Computed values

Q: What does r2SCAN+rVV10 give for Rb2Ag2SiS4 (C2/c)?
A: The energy above hull is 0.0 meV/atom, the cohesive energy is 3.71 eV/atom and the density is 3.96 g/cm³.

Q: What does r2SCAN+SOC give for BaRhRuO6 (P312)?
A: The orbital moments (spins along c, Rh) is 0.036 μB, the orbital moments (spins along c, Ru) is -0.031 μB, the orbital moments (spins along [1 −1 0], Rh) is 0.049 μB and the orbital moments (spins along [1 −1 0], Ru) is -0.029 μB.

Task: estimate the r2SCAN result for Heusler Ru2MnGa.
Answer: elastic constant (C11) 349 GPa, elastic constant (C12) 163 GPa and elastic constant (C44) 166 GPa

Task: estimate the r2SCAN result for Ti6TaIn (R-3m).
Answer: volume 18 Å³/atom